| formula | method | energy difference ΔE with respect to the starting configuration [eV] |
|---|---|---|
| Si: silicon with 1 B and 2 Zn added, and 1 Si removed, in charge state +1, structure 293b6c | PBEsol | -2.54 |